TiSi2 (space group Cmcm), C49, axes ordered a < c < b, [100] uniaxial tension, transverse and shear stresses relaxed
functional: r2SCAN
stiffness of the softest long-wavelength acoustic wave (at 10% tensile strain): 51.0 GPa
stiffness of the softest long-wavelength acoustic wave (at 12.5% tensile strain): 13.9 GPa

NiAl (space group Pm-3m), sheared along [1-10] on (110), cell otherwise free to relax
functional: r2SCAN
stiffness of the softest long-wavelength acoustic wave (at 35% shear strain): 33.8 GPa
stiffness of the softest long-wavelength acoustic wave (at 45.5% shear strain): 0.2 GPa

ZrN (space group Fm-3m), in shear on (111) along [1-10], other stresses relaxed
functional: r2SCAN
stiffness of the softest long-wavelength acoustic wave (at 21% shear strain): 36.6 GPa

BN (space group P63mc), hexagonal wurtzite, shear plane (0001), shear direction [1-100], cell otherwise free to deform
functional: r2SCAN
stiffness of the softest long-wavelength acoustic wave (at 17.5% shear strain): 240.5 GPa
stiffness of the softest long-wavelength acoustic wave (at 24.5% shear strain): 126.9 GPa

CdTe (space group F-43m), sheared along [100] on (001), cell otherwise free to relax
functional: r2SCAN
stiffness of the softest long-wavelength acoustic wave (at 25.8% shear strain): 1.2 GPa

CuZn (space group Pm-3m), under uniaxial tension along [111], all other stress components relaxed
functional: r2SCAN
remark: past the first instability in r2SCAN
stiffness of the softest long-wavelength acoustic wave (at 5% tensile strain): -2.6 GPa
stiffness of the softest long-wavelength acoustic wave (at 10% tensile strain): -4.8 GPa
stiffness of the softest long-wavelength acoustic wave (at 15% tensile strain): -9.1 GPa

PtAl2 (space group Fm-3m), fluorite structure, [100] tension superimposed on a constant hydrostatic tension of 2 GPa, other stress components relaxed, stress and strain relative to the hydrostatic state
functional: r2SCAN
remark: past the first instability in r2SCAN
stiffness of the softest long-wavelength acoustic wave (at 10% tensile strain): -4.0 GPa
stiffness of the softest long-wavelength acoustic wave (at 12.5% tensile strain): -14.0 GPa
stiffness of the softest long-wavelength acoustic wave (at 20% tensile strain): -34.5 GPa
stiffness of the softest long-wavelength acoustic wave (at 30% tensile strain): -58.6 GPa
stiffness of the softest long-wavelength acoustic wave (at 45% tensile strain): -27.6 GPa

NiAl3 (space group Pnma), cementite-type structure, axes c < a < b, in tension along [010], other stresses relaxed
functional: r2SCAN
stiffness of the softest long-wavelength acoustic wave (at 7.5% tensile strain): 21.9 GPa
stiffness of the softest long-wavelength acoustic wave (at 10% tensile strain): 7.1 GPa

Co (space group P63/mmc), in tension along [2-1-13], other stresses relaxed
functional: PBEsol
stiffness of the softest long-wavelength acoustic wave (at 7.5% tensile strain): 29.5 GPa

Ti2AlC (space group P63/mmc), MAX phase, shear on the (10-10) plane in the [-12-10] direction, all other stress components relaxed
functional: r2SCAN
stiffness of the softest long-wavelength acoustic wave (at 17.5% shear strain): 48.2 GPa

BaF2 (space group Fm-3m), cubic fluorite phase, [100] tensile loading, zero lateral and shear stresses
functional: r2SCAN
stiffness of the softest long-wavelength acoustic wave (at 10% tensile strain): 19.8 GPa
stiffness of the softest long-wavelength acoustic wave (at 15% tensile strain): 13.6 GPa

Ru (space group Fm-3m), under uniaxial compression along [110], all other stress components relaxed
functional: r2SCAN
stiffness of the softest long-wavelength acoustic wave (at 4% compressive strain): 118.0 GPa
stiffness of the softest long-wavelength acoustic wave (at 6% compressive strain): 118.4 GPa

Rh (space group Fm-3m), sheared along [1-10] on (110), cell otherwise free to relax
functional: r2SCAN
remark: run without spin, though a magnetic state lies lower at the highest stress
stiffness of the softest long-wavelength acoustic wave (at 14% shear strain): 73.3 GPa

TiAl (space group P4/mmm), L10 phase, relaxed shear along [1-10] on the (110) plane
functional: r2SCAN
remark: run without spin, though a magnetic state lies lower at the highest stress
stiffness of the softest long-wavelength acoustic wave (at 21% shear strain): 15.6 GPa

Ru2Al3 (space group I4/mmm), Os2Al3 prototype, fully relaxed shear in the (010)[100] slip system
functional: r2SCAN
stiffness of the softest long-wavelength acoustic wave (at 17.5% shear strain): 29.4 GPa
stiffness of the softest long-wavelength acoustic wave (at 21% shear strain): 25.3 GPa

HfC (space group Fm-3m), sheared along [11-2] on (111), cell otherwise free to relax
functional: r2SCAN
stiffness of the softest long-wavelength acoustic wave (at 14% shear strain): 119.6 GPa
stiffness of the softest long-wavelength acoustic wave (at 17.5% shear strain): 95.7 GPa